BaSr$_2$ZrSn$_2$O$_9$ [P3m1] by HSE06 (remark: doubtful) → directional harmonic mean hole mass ⟨1/m$_h$*⟩⁻¹ 1.137 m_e
HfTiN2O [I4mm] by PBEsol (remark: doubtful) → directional harmonic mean hole mass ⟨1/m$_h$*⟩⁻¹ 0.531 m_e